At the rev-vdW-DF2 level, the saddle-point configuration for an inward H hop at the Mo(110) surface (the most weakly bound atom of an adsorbed layer of 10.7 H atoms/nm² (6 per cell), with the others left on the surface, between its most stable site on the surface and that up to 2.15 Å deep) (remark: the saddle leads to a state with another adatom moved) shows a perpendicular height of hydrogen measured from the outermost atoms of the clean surface of -0.29 Å, a shortest H–Mo distance of 1.83 Å, an interatomic distance between H and the closest other H of 2.21 Å and a d(H–H) to the nearest other atom of the adlayer of 2.21 Å.
At the r2SCAN+rVV10 level, the etch step (*NH)SiF2(CH3) + HCl(g) → *NH2 + SiClF2(CH3)(g) (HCl breaking the last Si-N back bond) on (101) surface of α-cristobalite SiO$_{2}$ with a single-silanol density of 4.9 nm⁻² (1.63 nm² cell) (remark: the saddle covers only a later part of the step; charges from the smooth valence density) shows a q$_{Bader}$(reacting N) at the TS of -1.71 e, a q$_{Bader}$(reacting Si) at the TS of 3.02 e, a q$_{Bader}$(reacting Cl) at the TS of -0.76 e and a q$_{Bader}$(reacting H) at the TS of 0.48 e.
At the HISS level, interstitial O near the SiO$_{2}$/Si$_{0.75}$Ge$_{0.25}$(110) interface, with the Si$_{0.75}$Ge$_{0.25}$ strained to Si (0.6 Å into the Si0.75Ge0.25 from interface 1, bonded to 2 Si at charge 0) (remark: one site in one model; shallow levels aren't counted) shows a stable charge state for E$_{F}$ from E$_{V}$ to E$_{C}$ in Si$_{0.75}$Ge$_{0.25}$ of 0.00 e.
According to r2SCAN on r2SCAN+rVV10 geometries, N in place of O at the 180° domain wall on (010) in polar orthorhombic (Pca21) HfO2 (with the tetragonal pattern kept and the polar layers in register, at -2% biaxial strain across the polar axis, charge -1, defect at (0.25, 0.75, 0.25) of the non-polar parent's cell, 3-fold O site, one defect per 52 Å² of wall) (remark: not checked against measurements; uncorrected for its images' field, which can attract the wall) has an abs(ΔE) between the two domains of 0.002 eV.
At the ωB97X-D3(BJ) level, the gas-phase ligand exchange ZrF4 + SiH(CH3)3 → ZrHF3 + SiF(CH3)3 shows a ΔS‡(298 K, 1 bar) relative to separated reactants on the singlet surface of -157.9 J/(mol K) and a zero-point energy correction to the activation enthalpy from separated reactants (singlet pathway) of 3.8 kJ/mol.
According to DFT (r2SCAN), an O atom (bonded to 2 Ga and 1 Zn; 3.04 Å from the defect) at an O vacancy with one H 2.9 Å away (charge -1; as H on metal; the missing O was bonded to 3 Ga; the metals nearest to the vacant site are Ga at 1.6 Å, Ga at 1.6 Å, Ga at 2.1 Å, Ga at 3.4 Å and Ga at 3.4 Å) in amorphous gallium zinc oxide with an atomic Ga:Zn ratio of 5:1 (remark: not checked against measurements; a learned potential made the glass; metals trap two of the electrons; without the cell's charged background, about 0.2 eV higher per unit of positive charge; with the core hole its sign may differ) has an initial-state contribution to the O 1s binding energy shift from the average over O atoms in the defect-free film of -0.02 eV and an O 1s binding energy shift without final-state effects, relative to the same atom in the absence of the defect of 0.15 eV.
According to BEEF-vdW on rescaled rev-vdW-DF2 geometries, S absorbed interstitially beneath the N-terminated (10$\bar{1}$1) surface of ε-phase TaN (1.2 S atoms/nm², most stable site 2.15 to 4.3 Å deep) (remark: the same calculation in rev-vdW-DF2 missed its lab check on pure metals) has an absorption energy (μ_S = E(H$_{2}$S) − E(H$_{2}$), gas-phase references, exothermic negative) of 6.09 eV and an energy with respect to surface-adsorbed S of 9.03 eV.
According to ωB97M-V//ωB97X-D3(BJ), the gas-phase dissociative electron attachment e⁻ + B(NH2)(NHtBu)2 → B(NH2)(NHtBu)⁻ + NHtBu (remark: not checked against measurements) has a thermochemical threshold at 0 K of 4.89 eV.
At the PBEsol on HSE06 geometries level, a H–H defect pair (H$_\text{i}$–H$_\text{i}$) in θ-Al$_{2}$O$_{3}$ (charge -1, spin 1/2, about C1 symmetry, nucleus: O with 3 Al at 1.76 to 1.86 Å, 2.34 Å from the atom with the most spin) (remark: this charge is never the stable one) shows an isotropic ¹⁷O HFCC of -29.7 MHz, an anisotropic ¹⁷O hyperfine coupling constant b (A∥ = a + 2b) of -7.66 MHz, a quadrupolar coupling constant χ of oxygen-17 of 3.42 MHz and a site spin magnetisation (Voronoi-cell integration) of 0.046 electrons.
According to PBEsol on HSE06 geometries, a Cl–Al defect pair (Cl$_\text{C}$–Al$_\text{Si}$) in 4H-SiC (4H polytype, charge +1, spin 1/2, on the hexagonal site of C and the hexagonal site of Si, about Cs symmetry) has a total spin population on the Al atoms of 0.00 electrons, a total spin population on the C atoms of 0.29 electrons, a total spin population on the Cl atoms of 0.02 electrons and a total spin population on the Si atoms of 0.69 electrons.
At the ωB97M-V//ωB97X-D3(BJ) level, the gas-phase formation of RhBrCl2 and HCl from RhCl3 and HBr by protonolysis shows a κ$_{Eckart}$ (highest TS, 100 °C) of 1, a κ$_{Eckart}$ (highest TS, 200 °C) of 1, a κ$_{Eckart}$ (highest TS, 300 °C) of 1 and a κ$_{Eckart}$ (highest TS, 400 °C) of 1.
At the ωB97M-V/SMD//B3LYP-D4 level, Al-N acid hydrolysis TS with H$_{3}$O⁺ in water, Al(OH)F(H$_{2}$O)-NHAl(OH)$_{2}$(H$_{2}$O) cluster model of AlN (3 further explicit waters, etchant at 1 mol/L, hydrolysis; at this point: Al-N breaks and H transfer) shows a Wiberg bond index of the Al–N bond to the leaving group of 0.12, a partial charge on the central Al from IAO population analysis of 1.56 e and a net atomic charge of the leaving N from IAO population analysis of -1.06 e.
At the optB88-vdW//rev-vdW-DF2 level, the decomposition of surface-bound CH$_{3}$CH$_{2}$O to surface-bound CH$_{3}$CHO and hydrogen adatom on Ni(111) (remark: not checked against measurements) shows a ΔE$_{r}$ (each adsorbed species calculated separately) of 0.29 eV.
At the DD-PBE0 on HSE06 geometries level, Mg on Al's site next to Zn on Al's site in wurtzite AlN (P63mc) (charge -1, spin 1/2, about Cs symmetry, nucleus: Al with 4 N at 1.86 to 1.90 Å, 1.86 Å from the atom with the most spin, mean of 2 alike) shows a quadrupole coupling constant C$_{Q}$(²⁷Al) of 3.19 MHz and a site spin magnetisation (Voronoi-cell integration) of -0.002 electrons.
At the DFT-LDA level, Pca2₁ Hf$_{0.5}$Zr$_{0.5}$O$_{2}$ with an uncompensated oxygen-vacancy concentration of 1.56% of the O sublattice ((111) film at -2% biaxial strain, one quasi-random Hf16Zr16O63 cell, uniform polarization reversal through the tetragonal structure) (remark: the same calculation in r2SCAN+rVV10 missed its lab check; real films switch at far lower fields) shows a theoretical intrinsic coercivity from the steepest slope of the polarization-reversal path, forward of 12.0 MV/cm and a theoretical intrinsic coercivity from the steepest slope of the polarization-reversal path, backward of 12.9 MV/cm.
At the DFT (r2SCAN) level, an O vacancy (charge 0) in amorphous indium zinc oxide with an atomic In:Zn ratio of 1:5 (remark: not checked against measurements; a learned potential made the glass; with the core hole its sign may differ; some sites may ionize in a larger cell; some sites include a lasting rearrangement of the glass) shows an initial-state O 1s binding energy shift (averaged over O atoms within 4 Å of the defect, relative to the same atoms in the defect-free structure, mean of 24 sites) of 0.07 eV, a minimum over 24 defect sites of the mean initial-state O 1s core-level binding-energy shift of O atoms within 4 Å of the defect, relative to the same atoms without the defect of -0.04 eV, a highest of 24 per-site averages of the initial-state O 1s XPS binding energy shift for oxygen within 4 Å of the defect, with respect to the same atoms in its absence of 0.23 eV and a 1σ scatter of initial-state O 1s core-level binding-energy shifts over 24 sites, each averaged over the O within 4 Å of the defect, with respect to the same atoms in the defect-free structure of 0.07 eV.
According to DFT (r2SCAN), an In atom (neighbours O at 2.12, 2.12, 2.15 and 2.23 Å; H at 2.29 Å; nearest metal Ga at 3.10 Å; 2.07 Å from the defect) with the most spin in its sphere at an O vacancy holding one H (charge 0; as H on metal; the missing O was bonded to 2 In and 1 Ga; nearest metals Ga at 2.0 Å, In at 2.1 Å, In at 2.2 Å, In at 3.2 Å and Zn at 3.3 Å) in amorphous In-Ga-Zn-O (In:Ga:Zn = 1:2:1) (remark: a learned potential made the glass; it may ionize in a larger cell; this form is never the stable one in HSE06) has a site-projected s spin magnetisation (PAW sphere) of 0.117 electrons, a p spin population ρ$_{p}$ inside the atom's PAW sphere of 0.053 electrons and a d-orbital spin population in the atom's PAW sphere of 0.002 electrons.
At the TASK on r2SCAN geometries level, cubic SrTiO$_{3}$ (Pm-3m) containing 2.1×10²¹ cm⁻³ substitutional H on O sites (4.17% site fraction) (periodic array of neutral dopants, at the undoped r2SCAN lattice, no spin-orbit coupling) (remark: not checked against measurements) shows a shift of the lowest VBM sublevel (doped − undoped) of -0.559 eV, a spectral weight w of the lowest-lying state split from the VB edge of 9 %, a doping-induced shift of the second-lowest sublevel of the split valence band edge of -0.071 eV, a spectral weight w of the second-lowest-lying state split from the VB edge of 37 %, a shift upon doping of the third-lowest split VB-edge level of -0.012 eV and a spectral weight of the third-lowest level into which the valence band edge splits of 33 %.
According to PBEsol ΔSCF on r2SCAN+rVV10 geometries, a C atom (in C2H6N; bonded to 3 H and N; one of 2 alike) of the adsorbed product of the step Ta(NMe2)5 → Ta(NMe2)4* + NMe2* on pristine (101) facet of anatase TiO$_{2}$ (coverage 0.86 per nm²) (remark: not checked against measurements; the product may have lower forms) has a C 1s core-level shift vs. C bonded to 3 H and N in gas-phase Ta(NMe2)5 of -0.04 eV.
At the optB88-vdW//rev-vdW-DF2 level, NH$_{3}$(ads) → NH$_{2}$(ads) + H(ads) on Ru(10$\bar{1}$5) at a PhEt precoverage of 1.8 nm⁻² (1.69 nm² cell, PhEt: ethylbenzene) (remark: not checked against measurements) shows a ΔE$_{r}$ (each adsorbed species calculated separately) of -0.76 eV.
At the DFT (r2SCAN) level, an O atom (bonded to 2 Ga and 2 Zn at 1.89 to 2.21 Å) in amorphous gallium zinc oxide with an atomic Ga:Zn ratio of 1:2 (defect-free, quenched sample 7) (remark: such values missed their lab check; a learned potential made the glass) shows a nuclear quadrupole coupling constant C_Q of ¹⁷O of -3.05 MHz and an electric field gradient asymmetry parameter of 0.18.
According to HISS, a nitrogen dangling bond with two Si neighbours and one Ga neighbour plus an added F atom, near the interface of Si$_{3}$N$_{4}$ grown on the polar faces of GaN (1.4 Å into the amorphous Si3N4 from interface 1, the Ga face, (0001), of GaN against Si3N4) (remark: one site in one model; the carrier is trapped on other atoms nearby; the site was built around H, so may be tight; a lower structure may be missing; not checked against measurements) has a binding energy of F relative to a free F atom (positive if bound), charge state 0 before and after binding of 1.47 eV and an E$_{bind}$(F) (relative to the isolated atom, ε$_{F}$ at the VBM of GaN, positive if exothermic) of 1.47 eV.
At the harmonic transition-state theory on optB88-vdW//rev-vdW-DF2 level, the reaction Zr(CH3O)(MeCp)2(CH3)* → Zr(CH3O)(MeCp)2* + CH3* on Si-terminated ZrSi2(021) (axes c < a < b) (remark: the same calculation in rev-vdW-DF2 missed its lab check on barriers; only an estimate, as no saddle converged) shows a log10(k$_{f}$/s⁻¹) at 200 °C of 11.3, a log10(k$_{f}$/s⁻¹) at 300 °C of 11.8, a log10(k$_{f}$/s⁻¹) at 400 °C of 12.1, a log10 of the reverse rate constant in s⁻¹ at 300 °C, per site at unit coverages of 3.1 and a log10 of the probability of reaction per surface impingement from the gas at 300 °C of 0.0.
At the HISS level, interstitial H in amorphous In-Ga oxide (In:Ga = 3:1) (Fermi level at the conduction band minimum, against ½H2) (remark: a learned potential made the glass; the activation energy is too high, to judge by measurements) shows a standard deviation over samples of the minimum E$_{form}$ plus long-range migration barrier, charge state +1 of 0.10 eV.
At the spin-polarized r2SCAN+rVV10 on geometries relaxed without spin level, a zero-bias junction of FE Hf$_{0.5}$Zr$_{0.5}$O$_{2}$(001) (Pca2_1) with Ti-terminated TiN(111) on both sides (8 cation planes thick, ordered alloy, rock-salt TiN strained to fit the film, abrupt single-domain model, polarization counted from cubic fluorite, with 1/2 O added and 1/2 H added for each outermost cation at its top interface) (remark: not checked against measurements) shows an energy asymmetry between the polar states, E(P$_{up}$) − E(P$_{down}$) of -0.19 J/m2.
At the RPBE//rev-vdW-DF2 level, SiH$_{2}$Cl$_{2}$* dissociation to SiH$_{2}$Cl* + Cl* on the (10$\bar{1}$2) face of Si-terminated NbSi$_{2}$ carrying 7.8 CH$_{3}$ per nm² (1.53 nm² cell) (remark: the surface itself rearranges; the layer rearranges into a higher form than its reference, and a lower one may exist; may include a further rebuilding of the surface; it binds differently on the clean surface) shows a ΔE$_{a}$,app (covered − clean), with gas-phase reference states of 1.93 eV.
According to DFT (r2SCAN), Rh diffusion by exchange with a vacancy in Ni$_{2}$Si (Pnma, no. 62) (on Ni's site, paired with a vacancy of Ni, axes b < a < c) (remark: this method missed its lab check) has an activation energy for diffusion with a frozen-in vacancy concentration of 1.15 eV.
At the hybrid DFT (HSE06) level, V_O plus 2 N replacing 2 neighboring O, near the a-SiO$_{2}$/a-InGaZnO$_{4}$ heterointerface (1.6 Å into the amorphous SiO2 from interface 1) (remark: one site in one model) shows a spin-only total magnetic moment of the supercell, charge state +5 of 1 μ_B and a largest atomic Hirshfeld spin population, on N, charge state +5 of 0.43 μ_B.
According to r2SCAN+rVV10 on rescaled rev-vdW-DF2 geometries, F diffusion into the Al-terminated Al$_{3}$Ti(110) surface (the most weakly bound atom of an adsorbed layer of 5.7 F atoms/nm² (4 per cell), with the others left on the surface, from its most stable site on the surface to that up to 2.15 Å deep) (remark: not checked against measurements; a lower route may have been missed) has an energy barrier for the entire pathway, neglecting zero-point vibrational energy of 3.04 eV.
At the r2SCAN+rVV10 level, the band of the Ru-C stretch of C bonded to O, Ru and two W (mixed with the symmetric W-C stretch of C bonded to O, Ru and two W; the higher in wavenumber of 2 such; one mode per cell) at the reacting site after the step Ru(dmbd)(CO)3 → Ru(dmbd)(CO)2* + CO* (dmbd = 2,3-dimethylbutadiene) on pristine W(110) (1.1 nm² cell) (remark: the product may have lower forms) shows a bond length averaged over the stretching bonds of 1.945 Å, a Cartesian interatomic force constant along the bond of 9.7 eV/Å² and a relative contribution of the named vibration to the band of 24 %.
According to hybrid DFT (HSE06), Mn incorporated on the Hf sublattice in hafnon (HfSiO$_{4}$) (charge +1, spin 2, about Cs symmetry, nucleus: Si with 4 O at 1.57 to 1.66 Å, 3.52 Å from the atom with the most spin) (remark: the ground state is unsure) has a site spin magnetisation (Voronoi-cell integration) of -0.015 electrons, a l = 0 projected spin population in the atom's PAW sphere of -0.004 electrons, a p contribution to the site's PAW-sphere spin magnetisation of -0.010 electrons and a d-orbital spin population in the atom's PAW sphere of -0.005 electrons.
According to r2SCAN + Landauer transport, Mg at the Σ5 (001) twist grain boundary in fcc Ir (substituting for Ir, 2.71 solute atoms per nm²) (remark: this method missed its lab check on pure metals' clean boundaries; may not be converged) has an impurity-induced excess boundary resistance (resistance × area) of 0.224 fΩ m², a RA of 0.827 fΩ m², a mean electron reflection probability of 62.6 % and a specific Landauer conductance (per unit area) of 0.7570 ×10¹⁵ S/m².